First-principles data

## kesterite-type Cu2ZnSnS4, -1.6% (001) biaxial strain
r²SCAN results
out-of-plane strain ε_⊥ for the (001) orientation: 1.972 %

## Ti5Al2C3 MAX phase, (0001) biaxial strain, ε_∥ = -3%, ε_⊥ = 0
MACE-MPA-0 (machine-learned potential) results
strain energy: 32.92 meV atom⁻¹
avg. in-plane stress (+ = tension): -14.38 GPa

## GaI3O9 in P6_3, no. 173
PBEsol results
ΔE_f: -0.7 eV/atom

## Al2GeSiO7 in Cm, no. 8, +1% (001) biaxial strain
PBE results
unit-cell edge length a: 6.495 Å
lattice constant b: 7.969 Å
c: 4.941 Å
D_calc: 3.689 g/cm3
avg. NN distance r_NN: 1.715 Å
smallest first-neighbour distance of silicon: 1.600 Å